## zinc-blende gallium arsenide, Mg atom occupying a Ga lattice site paired with an As vacancy, q = 0
DFT-r2SCAN results
remark: such values missed their lab check; one k-point can split like atoms by about 0.3 eV
initial-state As 3d binding-energy shift from the perfect crystal (mean over 2 atoms 3.2 Å from the defect's centre, the lower in value of 2 sorts there): -0.48 eV
initial-state As 3d binding-energy shift from the perfect crystal (one atom 3.2 Å from the defect's centre, the higher in value of 2 sorts there): -0.42 eV
initial-state As 3d binding-energy shift from the perfect crystal (mean over 2 atoms 4.0 Å from the defect's centre): -0.08 eV
initial-state As 3d binding-energy shift from the perfect crystal (mean over 2 atoms 4.1 Å from the defect's centre): 0.16 eV
initial-state As 3d binding-energy shift from the perfect crystal (one atom 4.7 Å from the defect's centre): 0.00 eV
initial-state As 3d binding-energy shift from the perfect crystal (mean over 2 atoms 4.8 Å from the defect's centre): 0.19 eV